Simulation summary

BiPTe2 [P3m1]
functional: PBE+D3(BJ)
calculated E_gap: 0.00 eV

Sb2Se3V3 [P-62m]
functional: DFT (LDA)
calculated E_gap: 0.00 eV